Simulation summary

With r²SCAN+rVV10, we obtain for tetraisopropoxohafnium adsorbed on amorphous Ta2O5 with 4.7 OH per nm² (1.27 nm² cell) (remark: one patch of a glass that a learned potential made; the adsorbed molecule has a nearly broken bond; the slab has a lower form) a shortest distance from the molecule's O to the surface's Ta of 2.01 Å, a shortest distance from the molecule's Hf to the surface's O of 2.16 Å, a shortest distance from the molecule's O to the surface's H of 1.97 Å, an elongation of the molecule's most stretched Hf-O bond on adsorption of 21 % and a net Bader charge of the adsorbed molecule of 0.19 e.